DFT results

[hybrid DFT (HSE06)] Nd3GaO6 (Cmc21) (remark: 4f moments left out): magnetic moment = 0.00 μB/atom
[DFT (r2SCAN)] CsF2 (I4/mmm): formation energy = -2.05 eV/atom
[DFT (r2SCAN)] EuGa2 (P6/mmm): largest atomic moment = 6.82 μB, magnetisation = 0.00 T, size of the spin polarisation at Fermi level = 0.0 %, lead of parallel spins over the best other order = -5 meV per magnetic atom
[r²SCAN+rVV10] ZnTaO3F (P2_1): volume = 11.6 Å³/atom